According to PBE, W2IrNi in Pmmm has a calculated band gap of 0.0 eV.